Calculated properties

Mg2Hg2ZnTe5 (I-4m2), -1% biaxial strain in the (001) plane
functional: PBEsol
mean electron effective mass: 0.06 electron masses